Calculated properties

r²SCAN predicts that Mg5Zn2In [#140] has a bulk modulus of 47 GPa.
r²SCAN predicts that Sc6AuAs2Se3 [#12] has a bulk modulus of 86 GPa.
r²SCAN gives Sm3NS3 [Pnma] a bulk modulus of 66 GPa.
r2SCAN+rVV10 predicts that ZrBi2 [Pnnm] has a bulk modulus of 78 GPa.
r²SCAN gives Al2C [#194] a bulk modulus of 131 GPa.
r²SCAN gives Ta2Nb3Au [P4/mmm] a bulk modulus of 191 GPa.
r²SCAN gives TbCu4Ag [#216] a bulk modulus of 121 GPa.
r²SCAN predicts that Sc3Au2Zn [#123] has a bulk modulus of 102 GPa.
r²SCAN predicts that Ag4Zn2Al3 [#12] has a bulk modulus of 98 GPa.
r²SCAN gives MgMn3C [#99] a bulk modulus of 94 GPa.
r²SCAN predicts that Y2Sc3Sn4 [#14] has a bulk modulus of 73 GPa.
r²SCAN gives ordered Ba0.75Sr0.25B6 [#123] a bulk modulus of 151 GPa.
r²SCAN predicts that BiAlS2 [#15] has a bulk modulus of 77 GPa.
r²SCAN gives CaMgAu2Zn [#119] a bulk modulus of 70 GPa.
r²SCAN gives La3Cu2In9 [#71] a bulk modulus of 63 GPa.
r2SCAN+U gives BiFeVO5 [#2] a bulk modulus of 58 GPa.
r²SCAN gives BaSrAg5Al5 [#38] a bulk modulus of 63 GPa.
r²SCAN gives SrSn4 [#63] a bulk modulus of 45 GPa.
r²SCAN predicts that Pd5SnTe [#123] has a bulk modulus of 136 GPa.
r²SCAN gives YMg3Ag4 [#123] a bulk modulus of 69 GPa.
r²SCAN gives W2MoNiB3 [Cmcm] a bulk modulus of 342 GPa.
r²SCAN gives Mg8RhBi2 [C2/m] a bulk modulus of 42 GPa.
r²SCAN gives Pd2Pt4Cu [#12] a bulk modulus of 230 GPa.
r²SCAN predicts that Y2FeAl4Ge2 [#139] has a bulk modulus of 92 GPa.